Computed values

r2SCAN meta-GGA predicts that Sc2Ti3Co2 (C2/m) has a resistivity × MFP, worst axis of 41.9 ×10⁻¹⁶ Ω m².
r2SCAN meta-GGA predicts that SrInGa (Imm2) has a ratio of absorption cross-section to particle volume for a small sphere suspended in water at wavelengths of 400 to 700 nm of 10 μm²/μm³ and a ratio of absorption cross-section to particle volume for a small sphere suspended in water at wavelengths of 700 to 1350 nm of 3.8 μm²/μm³.
r2SCAN meta-GGA predicts that Sc3ZrNi (C2/m) has a volume of 20.7 Å³ per atom.
r2SCAN+rVV10 predicts that Na3La3PaS8 (R-3m) has a calculated min. direct gap of 0.47 eV and a calculated band-gap energy (incl. SOC) of 0.35 eV.
r2SCAN+rVV10 gives Na2Mn2PaTe6 (C2/m) a dNN(Mn–Te) of 2.83 Å, a dNN(Pa–Te) of 2.97 Å and a dNN(Na–Te) of 3.15 Å.
r2SCAN+U gives CaNiRhO4 (C2/c) an occupation n_3d per Ni atom of 8.2, a centre of gravity of the occupied Ni 3d states with respect to the Fermi energy of -3.45 eV, an occupation n_4d per Rh atom of 7.0, a centre of gravity of the occupied Rh 4d states with respect to the Fermi energy of -3.24 eV, an occupation n_2p per O atom of 5.0 and a centre of gravity of the occupied O 2p states with respect to the Fermi energy of -3.63 eV.
r2SCAN meta-GGA predicts that NaPdIO6 (P312) has a formation enthalpy of -0.70 eV atom⁻¹.
r2SCAN + spin-orbit coupling gives Na2Cu2Zr3S8 (C2/m) a VB spin splitting of 0.00 meV, a valence-band linear Rashba/Dresselhaus spin-splitting coefficient of 0.00 eV Å, a spin-splitting energy ΔE (CB) of 0.00 meV and a k-linear conduction-band spin-splitting coefficient of 0.00 eV Å.